First-principles data

Vacancy-mediated Pd diffusion in Al1 Sc1 (space group Pm-3m, cubic) (at an Al lattice site with a paired Al vacancy, rich limits bounded by the pure elements or by spontaneously forming vacancies, no competing compounds included) was studied in r2SCAN meta-GGA (remark: this method missed its lab check; the whole cell distorts, so it may depend on the cell's size; an upper bound; diffusion in real samples may be far faster), where its Sc-rich activation energy for diffusion via equilibrium vacancies equals 3.03 eV and its Al-rich activation energy for diffusion via equilibrium vacancies equals 4.01 eV.
the gas-phase reaction W(CH3)5F + HF → W(CH3)4F2 + CH4 was studied in transition-state theory with Eckart tunneling on ωB97M-V//ωB97X-D3(BJ) (remark: this method missed its lab check on rates), where its log₁₀ of the second-order rate constant (cm³ molecule⁻¹ s⁻¹) in the infinite-pressure limit at 100 °C equals -17.1, its log₁₀ of the second-order rate constant (cm³ molecule⁻¹ s⁻¹) in the infinite-pressure limit at 200 °C equals -16.5, its log₁₀ of the second-order rate constant (cm³ molecule⁻¹ s⁻¹) in the infinite-pressure limit at 300 °C equals -16.1 and its log₁₀ of the second-order rate constant (cm³ molecule⁻¹ s⁻¹) in the infinite-pressure limit at 400 °C equals -15.8.
Within DD-r2SCAN, the Nb_{Hf}-Ca_{Hf} complex in monoclinic hafnium dioxide (ground-state structure at each charge state q) (remark: the pair may not be bound; the supercell may bias an open shell's anisotropy; not checked against measurements) is found to have a biaxial strain coefficient of the formation energy ((001) plane, tensile strain positive) in charge state -3, Fermi energy at the valence-band maximum of -279 meV/% and a strain coefficient of the formation energy for uniaxial stress along [100], tension positive, charge state q = -3, E_F = VBM of -203 meV/%.
Within PBEsol (partly with r2SCAN force constants) + T-matrix and Boltzmann transport, interstitial C in zinc-blende GaAs (space group F-43m) (neutral, 2 unpaired electrons) (remark: the same calculation in r2SCAN missed its lab check; leaves out scattering by the defect's spin or reorientation; from a small supercell, whose images affect the defect strongly) is found to have a phonon thermal conductivity at 300 K and a defect density of 1 × 10¹⁷ cm⁻³ of 35.9 W/m-K, a lattice thermal conductivity κ_L (300 K, 1e18 defects/cm³) of 35.4 W/m-K, a lattice heat conductivity for 1 × 10¹⁹ defects per cubic centimeter at 300 K of 31.8 W/m-K, a κ_L at 300 K with 1 × 10²⁰ defects/cm³ of 20.9 W/m-K and a κ_ph (T = 300 K, n_def = 1 × 10²¹ cm⁻³) of 9.45 W/m-K.
Within HSE06 hybrid DFT, C on B's site next to O on N's site in BN (space group F-43m) (charge -1, spin 1/2, about Cs symmetry, nucleus: N with 4 B at 1.52 to 1.57 Å, 3.53 Å from the atom with the most spin, mean of 2 alike) is found to have a smallest-magnitude principal value of the ¹⁴N hyperfine tensor of 5.67 MHz, a nitrogen-14 hyperfine interaction tensor eigenvalue with the middle absolute value of 5.71 MHz, a largest-magnitude principal value of the ¹⁴N hyperfine tensor of 7.11 MHz and a part of the ¹⁴N hyperfine constant a_iso due to core-electron spin polarization of -0.27 MHz.
The recoil ejection of H from the surface of dimerized Si(100) (2×1) precovered with one H per dimer atom and loaded with an additional 3.4 HF per nm² (outward normal impulse on the hydrogen atom, bound to 1 surface silicon atom and recessed 1.92 Å from the highest atom, 1.18 nm² simulation cell at 0 K) was studied in r2SCAN molecular dynamics (remark: not checked against measurements), where its outward kinetic energy of escaped hydrogen (estimated, 3.707 eV recoil) equals 0.10 eV and its outward kinetic energy of escaped hydrogen (estimated, 5.207 eV recoil) equals 1.64 eV.
One impact of a neutral 50 eV Ar atom on β-Si3N4(0001) with 6.0 NH2 and 6.0 NH per nm² after 4.0 NH2 per nm² were exchanged for F (θ = 0°, aim point 0.1 Å from the topmost Si atom, impact parameters 0.54 Å to H at 0.8 Å above the top and 0.95 Å to N at the top, T = 0 K, depth positive below the host's topmost atom and negative above) was studied in r2SCAN molecular dynamics (remark: one trajectory, not a mean), where its potential energy change ΔV at 0.8 fs along the trajectory equals -0.01 eV, its potential energy change ΔV at 5 fs along the trajectory equals 0.05 eV, its potential energy change ΔV at 9.2 fs along the trajectory equals 0.77 eV, its potential energy change ΔV at 13.4 fs along the trajectory equals 4.56 eV, its potential energy change ΔV at 18 fs along the trajectory equals 9.24 eV and its potential energy change ΔV at 23.3 fs along the trajectory equals 10.38 eV.
Within r2SCAN on HSE06 geometries, Ta_{i} in α-aluminium oxide (space group R-3c, rhombohedral) (charge 0, spin 1/2, about C1 symmetry, nucleus: Al with 6 O at 1.83 to 2.05 Å, 2.96 Å from the atom with the most spin) (remark: the isotropic part lacks core polarization) is found to have a ²⁷Al Fermi contact coupling A_iso of 19.8 MHz and a ²⁷Al anisotropic hyperfine constant b (A∥ = a + 2b) of 0.54 MHz.
Within RPBE//r2SCAN+rVV10, the reaction 1/2 O2(g) → O(surface) on 4H-SiC(000-1) surface with every top C atom bearing one H, once 24.4 O/nm² have been adsorbed (in-plane supercell area: 0.98 nm2) (remark: r2SCAN+rVV10 missed its lab check on metals; a rebuilt layer, which a real surface needn't reach; on the hexagonally stacked one of this polytype's two terraces) is found to have an average reaction energy from zero to this coverage of -2.84 eV and an incremental reaction energy, averaged from 12.2 per nm² up to this coverage of -3.06 eV.
A C atom (bonded to 3 H and O) of intact adsorbed MeOH on chlorinated rutile TiO2(110), with 2.6 terminal Cl and 2.6 bridging Cl per nm² (adsorption density 0.87 nm⁻²) was studied in PBEsol ΔSCF on r2SCAN+rVV10 geometries (remark: its lab check passed, but had no case like this), where its BE(C 1s) relative to E_vac of the surface prior to adsorption (single-line experimental calibration) equals 292.41 eV.
Ru_{i} in Al1 Ga3 P4 (space group P-43m, cubic) (ordered alloy) was studied in r2SCAN with HSE06 band edges (remark: a lower state may be missing; less sure for a partly filled d or f shell), where its (2+/+) CTL above the VBM equals 0.62 eV, its (2+/+) CTL below the CBM equals 1.67 eV, its (+/0) CTL above the VBM equals 1.05 eV and its (+/0) CTL below the CBM equals 1.24 eV.
Within rev-vdW-DF2, Pt in place of one N atom 4.3 Å below the TiN(100) surface (remark: this method missed its lab check on pure metals) is found to have a substitution energy of Pt for N, Pt from solid Pt, N returned to gaseous NH3 minus 3/2 H2 of 6.49 eV.